{"compound": "a-InGaZnO₄ cooled at a rate of 270 × 10¹² K/s", "system": "O atom (bonded to 2 In and 1 Ga; 2.60 Å from the defect) at an O vacancy holding one H (charge -1; as H on metal; the missing O was bonded to 2 In and 2 Ga; nearest metals Ga at 1.8 Å, Ga at 2.3 Å, In at 2.5 Å, Zn at 3.4 Å and In at 3.5 Å)", "method": "DFT-r2SCAN", "remark": "not checked against measurements; a learned potential made the glass; the structure isn't a minimum in HSE06; it may ionize in a larger cell; metals trap two of the electrons, and in HSE06 such forms are almost never as stable as charge +1; includes a lasting rearrangement of the glass; without the cell's charged background, about 0.2 eV higher per unit of positive charge; with the core hole its sign may differ", "initial-state ΔBE(O 1s) vs. the O mean in the defect-free film [eV]": -0.50, "initial-state contribution to the O 1s binding energy shift, referenced to the same atom with no defect present [eV]": -0.14}